DFT results

GW (G0W0 from PBE) run on w-BN (P63mc), -3% biaxial strain in the (10-10) plane finished: theoretical energy band gap = 6.73 eV; vs experimental value: unstrained BN (hexagonal, P63/mmc): band gap = 6.5 eV (approximate value)